DFT results

Q: What does SCAN give for titanium nitride?
A: The electronic density of states near the Fermi level (within about 0.2 eV) is 0.396 states/eV per atom and the average v_F is 7.467 10⁵ m/s.

Q: What does WC+SOC give for ThTc2Si2 (I4/mmm) (-1.6% biaxial strain in the (001) plane)?
A: The electronic density of states near the Fermi level (within about 0.2 eV) is 0.968 states/eV per atom.

Q: What does LAK give for CrTaTe4 (P2/m)?
A: The electronic density of states near the Fermi level (within about 0.2 eV) is 0.233 states/eV per atom, the spin polarization near the Fermi level is -16.04 % and the highest spin moment of any atom is 2.961 Bohr magnetons.

Q: What does PBE give for TiNbAlC (P-3m1) (+2.4% uniaxial strain along [0001])?
A: The electronic density of states near the Fermi level (within about 0.2 eV) is 0.308 states/eV per atom, the ΔE vs. the undeformed cell is 6.077 meV per atom and the uniaxial stress (+ tensile, − compressive) is 5.732 GPa.

Q: What does BLYP give for LiIrGa2 (Fm-3m)?
A: The electronic density of states near the Fermi level (within about 0.2 eV) is 0.440 states/eV per atom and the average v_F is 7.299 10⁵ m/s.

Task: estimate the LDA result for K2MnCoF6 (P4/mmm) (+1.6% uniaxial strain along [100]) (remark: not the ground state).
Answer: electronic density of states near the Fermi level (within about 0.2 eV) 0.559 states/eV per atom, spin polarization near the Fermi level -69.96 % and highest spin moment of any atom 4.413 Bohr magnetons

Task: estimate the PBE result for SrAg2As2 (P4/nmm).
Answer: electronic density of states near the Fermi level (within about 0.2 eV) 0.294 states/eV per atom

Q: What does LDA give for Ti3MoSi4 (Pmmm)?
A: The electronic density of states near the Fermi level (within about 0.2 eV) is 0.589 states/eV per atom.

Task: estimate the r2SCAN result for InSn (C222).
Answer: electronic density of states near the Fermi level (within about 0.2 eV) 0.456 states/eV per atom

Task: estimate the PBE result for CaMn2Se3 (P-3m1) (remark: not the ground state).
Answer: electronic density of states near the Fermi level (within about 0.2 eV) 0.225 states/eV per atom, spin polarization near the Fermi level 21.35 % and highest spin moment of any atom 4.244 Bohr magnetons

Task: estimate the LAK result for Nb2CPb (P63/mmc).
Answer: electronic density of states near the Fermi level (within about 0.2 eV) 0.420 states/eV per atom

Task: estimate the TPSS result for Sr2TiIrO6 (P4/mmm).
Answer: electronic density of states near the Fermi level (within about 0.2 eV) 0.386 states/eV per atom

Task: estimate the r2SCAN result for TaWS4 (P-6m2) (+1% biaxial strain in the (0001) plane).
Answer: electronic density of states near the Fermi level (within about 0.2 eV) 0.379 states/eV per atom

Q: What does WC give for InAlNAs (R3m) (on the lattice of InGaNAs)?
A: The electronic density of states near the Fermi level (within about 0.2 eV) is 0.104 states/eV per atom.

Task: estimate the r2SCAN result for HfMnGe (P-62m) (+0.75% uniaxial strain along [0001]).
Answer: electronic density of states near the Fermi level (within about 0.2 eV) 0.336 states/eV per atom, spin polarization near the Fermi level 44.89 % and highest spin moment of any atom 3.093 Bohr magnetons

Q: What does r2SCAN give for Pt3PdGeSi3 (Pm) (-3% biaxial strain in the (010) plane)?
A: The electronic density of states near the Fermi level (within about 0.2 eV) is 0.224 states/eV per atom.